Compound; Case; Theory; Electronic DOS in a window of about ±0.2 eV centered on the Fermi energy [states/eV per atom]; Spin polarization near EF [%]; Maximum local spin moment [μ_B]
Ni3Fe2; (001) thin film, ~13 Å slab cut parallel to {110} of the cubic parent structure, with Pd occupying the outermost Ni sites; DFT-PBE; 0.926; -69.96; 2.861